C6H12S2 (space group P-1) by DD-RSH-CAM -> calculated band gap 5.42 eV
AgNaIn2Te4 (space group I-42m), at the lattice parameters of AgCuIn2Te4 by DFT (r2SCAN) -> calculated band gap 0.83 eV
Nb3Ni2 (space group P63/mmc) by vdW-DF2 -> calculated band gap 0.00 eV
BaSnO2Br2 (space group P4mm), at the lattice parameters of PbSnO2Br2 by rev-vdW-DF2 -> calculated band gap 0.00 eV
BaCdAsF (space group P4/nmm), under uniaxial strain of -1.5% in the [001] direction by DD-RSH-CAM -> calculated band gap 1.84 eV
C12H12N2Te2 (space group P-1), at 1 GPa by RS-DDH -> calculated band gap 2.88 eV
ordered InBr0.8I0.2 (space group C2/m) by DD-PBE0 -> calculated band gap 1.92 eV
CuAgAl2S3Te (space group Pm) by SCAN0 -> calculated band gap 2.07 eV
Fe6Ga2N (space group P4/mmm) by PBEsol+DMFT -> calculated band gap 0.00 eV
HfZrPdS6 (space group P1), biaxial ε_∥ = +2%, (010) plane by HSEsol -> calculated band gap 1.35 eV
HfClI3 (space group P6_3mc), at the lattice parameters of TiClI3 by HSE06+D3 -> calculated band gap 3.95 eV
Ga4Al3PAs6 (space group R3m) by DFT (LDA) -> calculated band gap 0.87 eV
Au2Bi3 (space group P63/mmc) by DFT (r2SCAN) -> calculated band gap 0.00 eV
wurtzite BeSe by DFT-PBEsol -> calculated band gap 3.08 eV; vs lab value: BeSe (F-43m): band gap 4.2 eV
MnCu4Hg5 (space group P4/mmm), biaxial ε_∥ = -2.4%, (001) plane by DFT (r2SCAN) -> calculated band gap 0.00 eV
Ti8Ir3Ag (space group P4/mmm) by hybrid DFT (HSE06) -> calculated band gap 0.00 eV